Simulation summary

When CH3CHCH2_ads → CH3CHCH_ads + H_ads on silicon-terminated NiSi2(111) is calculated with RPBE//rev-vdW-DF2 (remark: not checked against measurements), the reaction energy (each species adsorbed separately) is 0.08 eV.
We ran RPBE//rev-vdW-DF2 on the reaction SiH2Br* → SiH2* + Br* on Si/Ti-terminated C54-TiSi2(131) (axes a < b < c) (remark: not checked against measurements) and found that its reaction energy (each species adsorbed separately) is -0.95 eV.